First-principles data

RhCu2Al3 (Cmmm, orthorhombic) by DFT-r2SCAN -> mean density of states in a window of roughly ±0.2 eV centred on E_F 0.205 states/eV per atom, directionally averaged resistivity–mean free path product 14.95 10⁻¹⁶ Ω m²
Sc3Pd2Al3Si (P-62m, hexagonal) by TM -> mean density of states in a window of roughly ±0.2 eV centred on E_F 0.418 states/eV per atom
AgPt2Zn (I-4m2, tetragonal) by DFT-r2SCAN -> mean density of states in a window of roughly ±0.2 eV centred on E_F 0.495 states/eV per atom, average band velocity magnitude at E_F 5.122 10⁵ m/s, Drude plasma energy ħω_p averaged over directions 5.390 eV, in-plane Drude plasma frequency 4.903 eV, c-axis unscreened plasma energy 6.250 eV, directionally averaged resistivity–mean free path product 11.32 10⁻¹⁶ Ω m²
TiIr7 (Fm-3m, cubic), biaxially strained by -1% in the (001) plane by DFT-HSE06 -> mean density of states in a window of roughly ±0.2 eV centred on E_F 0.670 states/eV per atom, strain energy per atom 5.913 meV atom⁻¹, direction-averaged in-plane stress σ_ip (positive for tension) -7.009 GPa